Simulation summary

the first saddle point along the reaction coordinate for W–O cleavage by HF2⁻ in water (WO3 modeled as a WO2(OH)-OWO2OH cluster) (6 further explicit waters, etchant at 1 mol/L, a path on which the metal first binds the new group; at this point: W-F forms and H transfer) was studied in B3LYP-D4/C-PCM, where its interatomic distance r(W-O) for the bond to the departing group equals 1.880 Å, its magnitude of the unstable-mode frequency equals 52 1/cm, its forming W–F bond distance equals 3.000 Å and its angle of the bond being formed to the leaving-group bond equals 70 degrees.